Simulation summary

Formula  Symmetry  System  Functional  Result
Fe5B2Si  I4/mcm  Ni substituting for Fe (3-fold site), 1 in 20  LDA  D(E) averaged from about 0.4 eV below to about 0.4 eV above E_F 1.015 states/eV per atom; DOS spin polarization near E_F -38.02 %; total spin moment m_s of the cell 28.1 μB; largest single-site spin moment (m_max) 1.845 μB
La₂Pd₃AuP₄  C222, no. 21  point defect As_{P} (site 2 of 3), site fraction 1/12  r²SCAN  D(E) averaged from about 0.4 eV below to about 0.4 eV above E_F 0.333 states/eV per atom
SnGe8Si  R3m  C substituting for Ge (site 4 of 8), 1 in 24  GFN1-xTB (tight binding)  D(E) averaged from about 0.4 eV below to about 0.4 eV above E_F 0.145 states/eV per atom
Mo2C  Pbcn  Si substituting for C, 1 in 8  r²SCAN  D(E) averaged from about 0.4 eV below to about 0.4 eV above E_F 0.581 states/eV per atom
ZrPd₂Sb  P6₃/mmc, no. 194  -  r2SCAN+SOC  D(E) averaged from about 0.4 eV below to about 0.4 eV above E_F 0.516 states/eV per atom
ZrTi₃Ge₂  I4mm, no. 107  neutral point defect V_{Zr}, calculated in a cell of 30 atoms  r²SCAN  D(E) averaged from about 0.4 eV below to about 0.4 eV above E_F 1.018 states/eV per atom
Zr3PdCu2Al3  P31m  neutral Zr-on-Al antisite, 27-atom cell  r²SCAN  D(E) averaged from about 0.4 eV below to about 0.4 eV above E_F 0.555 states/eV per atom
Au₃Cu₂Zn₃  P6̄2m, no. 189  point defect Ga_{Au}, site fraction 1/9  GGA-PBEsol  D(E) averaged from about 0.4 eV below to about 0.4 eV above E_F 0.277 states/eV per atom
Y4Sb3  I-43d  In substituting for Sb, 1 in 12  r²SCAN  D(E) averaged from about 0.4 eV below to about 0.4 eV above E_F 0.851 states/eV per atom
ScPdSi  P31m, no. 157  point defect Ta_{Sc}, site fraction 1/9  r²SCAN  D(E) averaged from about 0.4 eV below to about 0.4 eV above E_F 0.483 states/eV per atom
LaYPd₅Ga₂  P4/mmm, no. 123  -  GGA-PBEsol  D(E) averaged from about 0.4 eV below to about 0.4 eV above E_F 0.507 states/eV per atom
In₄Ga₃Te₆Se  P1̄, no. 2  neutral point defect Te_{Ga} (site 1 of 2), calculated in a cell of 28 atoms  LDA  D(E) averaged from about 0.4 eV below to about 0.4 eV above E_F 0.437 states/eV per atom